Computed values

compound & symmetry & system & method & remark & result \\
\hline
cubic Li₂PdGa & No. 216 & - & PBEsol + Boltzmann transport & the same calculation in r2SCAN missed its lab check & intrinsic (phonon-limited) resistivity ρ at 295 K 8.27 μΩ cm; intrinsic (phonon-limited) resistivity ρ at 373 K 10.7 μΩ cm; intrinsic (phonon-limited) resistivity ρ at 673 K 19.9 μΩ cm \\
a-In–Ga–Zn–O with cation ratio In:Ga:Zn = 5:1:3 & - & O atom (bonded to 2 In and 1 Zn; 3.15 Å from the defect) at an O vacancy holding one H (charge +1; as H on metal; the missing O was bonded to 1 Ga and 2 Zn; nearest metals Ga at 1.8 Å, Zn at 2.0 Å, Zn at 2.3 Å, Zn at 2.9 Å and Zn at 3.2 Å) & HSE06 on r2SCAN geometries & such values missed their lab check; a learned potential made the glass & ¹⁷O NMR quadrupolar coupling parameter C_Q 5.88 MHz \\
Si dangling bond (backed by one Ge, one O and one Si) with added OH near the interface of HfO2/SiO2 on Si0.75Ge0.25(001) strained to Si & - & 0.6 Å from interface 1 into the Si₀.₇₅Ge₀.₂₅, whose upper (001) face abuts SiO₂ & r2SCAN & one site in one model; this method missed its lab check & O–H bond length in charge state 0 0.962 Å; harmonic O-H stretch frequency at charge 0 3798 cm-1; anharmonic O–H stretching frequency, charge state 0 3621 cm-1; harmonic ν(O-D) at q = 0 2765 cm-1; O-D local vibrational mode (LVM) frequency with anharmonic correction, charge state 0 2671 cm-1 \\
Pbcn Hf₀.₅Zr₀.₅O₂ (010) slab in vacuum (6 cation layers) & - & indices defined for lattice constants 4.9, 5.7, 5.2 Å, hafnium and zirconium occupying alternate planes, double-sided adsorption with 1 H₂O per side in a 26 Å² cell & HSE06 on r2SCAN+rVV10 geometries & not checked against measurements; it may have no barrier to the lower form; sensitive to the arrangement of H; only metastable & magnitude of the vacuum potential step across the slab 0.37 eV; ΔIP vs. bare film (bulk VBM reference, mean of both surfaces) -0.12 eV \\
amorphous InGaZnO4 with 6.9 OH per nm² & - & Mg atom (bonded to 6 C, and to 2 O of the surface) of intact adsorbed MgCp2, coverage 0.86 per nm² & r2SCAN ΔSCF on r2SCAN+rVV10 geometries & not checked against measurements; one small patch, and a learned potential made the glass; the surface is metastable, as it has a lower form; partly dissociated, with a bond stretched by over 18%; a bond of the surface opens & core-level Mg 2p3/2 binding-energy shift (relative to Mg bonded to 10 C in gaseous MgCp2) -1.36 eV; initial-state part of the Mg 2p3/2 shift (relative to Mg bonded to 10 C in gaseous MgCp2) -0.43 eV; final-state (screening) part of the Mg 2p3/2 shift (relative to Mg bonded to 10 C in gaseous MgCp2) -0.93 eV \\
elementary step CHCHCHCO* + O* → CCHCHCO* + OH* on Ru(0001) & - & - & rev-vdW-DF2 & not checked against measurements & reaction energy at infinite separation of the adsorbed species 0.37 eV \\
antipolar orthorhombic (Pbca) Hf0.5Zr0.5O2 with Er on 18.8% of the cation sites and compensating vacancies on 4.69% of the O sites & - & stress-free, one quasi-random Hf13Zr13Er6O61 cell & PBEsol & not checked against measurements; the antipolar phase is strongly distorted; a more distorted form of the stress-free antipolar phase is lower & shortest lattice parameter of the pseudocubic cell 5.086 Å; pseudocubic lattice parameter bpc, with apc ≤ bpc ≤ cpc 5.131 Å; longest pseudocubic lattice constant 5.208 Å \\
OH-terminated amorphous HfO₂ (6.7 OH nm⁻²) & - & reaction O-H* + HfCp2Cl2 → O-Hf(C5H5)2Cl* + HCl (HfCp2Cl2 = dichlorobis(cyclopentadienyl)hafnium) at a full inhibitor layer of bis(dimethylamino)dimethylsilane (bound by SiMe2(NMe2)2 + H* → SiC4H12N* + C2H7N; 1.7 per nm²), less one molecule per cell,, supercell area of 1.19 nm² & HSE06-D3(BJ)//r2SCAN+rVV10 & not checked against measurements; one patch of a glass that a learned potential made & reaction energy between isolated reactants and isolated products -0.25 eV \\
rutile TiO2 & P42/mnm & interstitial B & HSE06 & this charge state isn't settled & dNN(B–O) at q = +3 1.48 Å; dNN(B–O) at q = +2 1.48 Å \\
the gas-phase ligand exchange RhCl(PF3)2 + SiH2Cl2 → RhH(PF3)2 + SiHCl3 & - & - & PW6B95-D3(BJ)//ωB97X-D3(BJ) & not checked against measurements & H(TS) − ΣH(isolated starting reactants) at 298 K for step 2 of 2 on the singlet path -55.6 kJ/mol \\
gas-phase dissociative ionization e⁻ + nPrOH → CH3CH2CHOH⁺ + H + 2 e⁻ & - & parent molecule: 1-propanol & r2SCAN-D4//ωB97X-D3(BJ) & - & thermodynamic threshold energy at 0 K 10.37 eV \\
gas-phase reaction Ti(NiPr2)(OMe)3 → Ti(NHiPr)(OMe)3 + propene & - & - & PBE0-D3(BJ) & - & size of the imaginary frequency along the reaction coordinate at the transition state 714 cm-1; breaking C-H bond length in the transition state 1.747 Å; breaking N-C bond length in the transition state 1.570 Å; RTS(N-H) for bond formation 1.121 Å \\
a-In–Ga–Zn–O with cation ratio In:Ga:Zn = 1:2:1 & - & Ga atom (neighbours O at 1.81, 1.83 and 1.87 Å; nearest metal Ga at 3.12 Å; 1.88 Å from the defect) with the most spin in its sphere at an O vacancy (charge +1; the missing O was bonded to 2 Ga and 1 Zn; nearest metals Ga at 1.9 Å, Zn at 1.9 Å, Ga at 1.9 Å, Ga at 3.1 Å and Ga at 3.3 Å) & LAK on r2SCAN geometries & a learned potential made the glass; the structure isn't a minimum in HSE06; this form is never the stable one in HSE06 & s-channel spin population in the atom's projector augmented-wave sphere 0.045 electrons; p-projected spin density integrated over the atomic PAW sphere 0.066 electrons; on-site d spin population (PAW sphere) 0.006 electrons \\
isolated neutral Br–Hf atom pair & - & lowest electronic state found, classical scattering, repulsive part of the potential, vs. center-of-mass energy & scalar-relativistic Hartree-Fock & not checked against measurements & transport cross-section σtr at E = 100 eV 5.06 Å²; transport cross-section σtr at E = 300 eV 3.14 Å²; transport cross-section σtr at E = 1000 eV 1.74 Å²; transport cross-section σtr at E = 3000 eV 0.969 Å² \\
Ru in place of one W atom 2.2 Å below the W(110) surface & - & - & r2SCAN+rVV10 on rescaled rev-vdW-DF2 geometries & the same calculation in rev-vdW-DF2 missed its lab check on pure metals & substitution energy of Ru for W relative to bulk Ru and bulk W 0.87 eV; segregation energy E_seg with respect to the same type of site at a depth of 4.4 Å (negative if this site is favoured) 0.02 eV \\
β-phase Si₃N₄(0001) with mixed surface termination, 6.0 NH₂ plus 6.0 NH per nm² & - & etch step (*N)2Si(OH)2 + H2O(g) → (*N)Si(OH)3 + *NH (H2O breaking the Si-N back bond; once the site has reacted with 1 H2O; the site also has a dative bond to *NH2), cell area 1.50 nm² & rev-vdW-DF2//r2SCAN+rVV10 & not checked against measurements; other bonds change too & reaction energy relative to the separated reactants -1.27 eV; product energy relative to the isolated reactants, at the most favourable site found -1.52 eV \\
Pd3Pb2As & Cmc21 & r2SCAN structure, axes c < b < a & PBEsol + Boltzmann transport with a constant mean free path & the same calculation in r2SCAN missed its lab check & single-band carrier concentration at 295 K from the absolute value of the mean RH 1.77 ×10²² cm⁻³; μH(295 K) per nm of mean free path 1.46 cm²/(V s) \\
an O vacancy near the interface of nitrided SiO2 on the polar faces of 4H-SiC & - & 0.4 Å into the amorphous SiO2 from interface 1, the Si face, (0001), of 4H-SiC against nitrided SiO2, total charge 0, reaction: Si-Si + H2 → Si-H + H-Si & HISS + transition-state theory with a kT/h prefactor & one path at one site in one model; may include a change elsewhere in the stack; not checked against measurements & order of magnitude, log10(k/s⁻¹), of the forward rate with zero-point vibrational energy correction at 125 °C -12.6; order of magnitude, log10(k/s⁻¹), of the forward rate with zero-point vibrational energy correction at 400 °C -2.0; log10 of the ZPE-corrected reverse rate constant in s⁻¹ at 125 °C -16.8; log10 of the ZPE-corrected reverse rate constant in s⁻¹ at 400 °C -4.4 \\
gas-phase reaction PH2(NCO) → PH2 + NCO & - & - & a collision-limit estimate on ωB97M(2)//PBE0-D3(BJ) & not checked against measurements & log10(k∞,max/s⁻¹) at 200 °C -21.3; log10(k∞,max/s⁻¹) at 300 °C -14.5; log10(k∞,max/s⁻¹) at 400 °C -9.6 \\
monoclinic (P21/c) ZrO2 with Y on 12.5% of the cation sites and compensating vacancies on 3.12% of the O sites, with the dopants filling adjacent cation planes in turn, normal to the polar phase's b axis & - & stress-free, Zr28Y4O62 cell & r2SCAN+rVV10 & not checked against measurements; the polar phase is strongly distorted & energy above the polar orthorhombic phase (Pca2_1) 0.2 meV per formula unit \\
gaseous WFCl4 & - & name: tetrachlorofluorotungsten & ωB97M-V//ωB97X-D3(BJ) & - & W 5d contribution to the orbital occupied by the extra electron at the optimized anion geometry 68 %; Cl 3p contribution to the orbital occupied by the extra electron at the optimized anion geometry 22 %; F 2p contribution to the orbital occupied by the extra electron at the optimized anion geometry 6 %; residual weight of the relaxed anion's extra-electron orbital after projecting out the occupied free-atom shells 4 %; r_rms (added-electron orbital, anion at its optimized geometry) 1.6 Å \\
TaI₄ on N-terminated ε-TaN(101̄1) & - & - & rev-vdW-DF2 & some starts fell apart, so it may be short-lived & shortest adsorbate-to-substrate Ta–N bond distance 2.00 Å; nearest-neighbour distance from adsorbate Ta to surface Ta 2.80 Å; shortest adsorbate-to-substrate I–Ta bond distance 2.82 Å; length of the longest Ta-I bond within the adsorbed species 3.12 Å \\
oxygen vacancy in amorphous In–Ga–Zn–O (In:Ga:Zn = 2:1:3) & - & averaged over samples, Fermi level at EC, chemical potential from ½O₂ & HSE06 & a learned potential made the glass; not checked against measurements & E_f at the most stable site (q = +2) 1.57 eV; E_f at the most stable site (q = 0) 2.48 eV \\
GaP (gallium phosphide) & - & C dopant on a P site, -1 charge state, excluding phonon scattering by free carriers & HSE06 (partly with r2SCAN force constants) + T-matrix and Boltzmann transport & the same calculation in r2SCAN missed its lab check on dopants that give free carriers; the defect's scattering is probably a little low & threshold defect concentration (10% decrease in lattice thermal conductivity κ_lat, 300 K) 2.8e+19 cm⁻³; threshold defect concentration (50% decrease in lattice thermal conductivity κ_lat, 300 K) 4.1e+20 cm⁻³ \\
Cu(iPr-amd) adsorbed on Al-terminated θ-CuAl2(001) precovered with 3.8 CH3 per nm² & - & 1.83 nm² cell, iPr-amd: N,N'-diisopropylacetamidinate & rev-vdW-DF2 & the surface itself rearranges; the layer rearranges into a lower form than its reference; the search may have missed a lower arrangement of the layer & net Bader charge of the adsorbate -1.24 e; change in surface work function after adsorption -0.67 eV; ω_max of the adsorbate (harmonic) 3147 cm-1 \\
C6* chain scission to CCCCC* and C* over Al-terminated Al₃Ti(110) & - & chain-C6: a chain of bare carbon atoms & optB88-vdW//rev-vdW-DF2 & the same calculation in rev-vdW-DF2 missed its lab check; the barrier may be too low, as DFT didn't follow the whole path & forward activation barrier from the adsorbed reactant 1.25 eV \\
the gas-phase ion-pair formation e⁻ + AlClBr → AlBr⁺ + Cl⁻ + e⁻ & - & - & PBE0-D3(BJ)//ωB97X-D3(BJ) & not checked against measurements & thermodynamic threshold energy at 0 K 8.56 eV \\
SiGe (F-43m) with C on 3.7% of the Si sites (8.7×10²⁰ cm⁻³) & - & ordered alloy, periodic array of neutral dopants, at the undoped r2SCAN lattice, no spin-orbit coupling & HSE06 on r2SCAN geometries & not checked against measurements & ΔE of the lowest split CBM level (doped minus undoped) -0.006 eV; spectral weight (split conduction band edge, lowest level) 85 %; E(2nd-lowest split CBM level, doped) − E_CBM(undoped) 0.092 eV; spectral weight of the second-lowest level of the split conduction band edge 13 % \\
atomic H coadsorbed with 1.8 preadsorbed CH₂CHCHCH₂ per nm² on Mo(110) & - & A = 1.12 nm² & optB88-vdW//rev-vdW-DF2 & the same calculation in rev-vdW-DF2 missed its lab check on clean surfaces & formation energy E_f with respect to gaseous H₂ -0.76 eV; change in adsorption energy relative to the clean surface (positive = weaker binding) -0.08 eV \\
free-standing wz-GaN(0001) (bulk space group P6_3mc, thickness of 10 cation layers) & - & (2×2) surface cell of 35 Å², F⁻ added to the positive face and H⁺ to the negative face, 3 of each & r2SCAN+rVV10 & not checked against measurements & bond length averaged over cation layer 7 counting inward from the face toward which the polarization points 1.948 Å; bond length averaged over cation layer 8 counting inward from the face toward which the polarization points 1.948 Å; bond length averaged over cation layer 9 counting inward from the face toward which the polarization points 1.949 Å; bond length averaged over cation layer 10 counting inward from the face toward which the polarization points 1.937 Å \\
O vacancy occupied by a single H atom in amorphous In-Ga-Zn-O (In:Ga:Zn = 5:1:6) & - & - & HSE06 & a learned potential made the glass; not checked against measurements; the RPA puts such levels lower in energy; leaves out sites that trap nothing; some of its traps are shallow in r2SCAN, and may ionise in a larger cell & standard deviation of the ε(+1/-1) transition level across defect sites 0.32 eV; standard deviation of the (+1/-1) charge transition level over sites, after any downhill hop in each charge state 0.31 eV \\
near-interface In–H complex (In on the Si site) in SiO₂/Si(001) & - & at a depth of 3.6 Å in the Si from interface 1 & HSE06 & one site in one model & net spin moment, q = 0 0.00 Bohr magnetons \\